Simulation summary

crystal & system & theory & remark & relaxation volume ΔV_rel [Å3] & slope of the defect formation energy versus biaxial strain in the (001) plane (tensile positive) [meV/%] & strain derivative of the defect formation energy under uniaxial tension along [100] [meV/%] \\
\hline
θ-CuAl₂ & Au at the Al position & GGA-PBEsol & not checked against measurements & 0.6 & -48 & -16 \\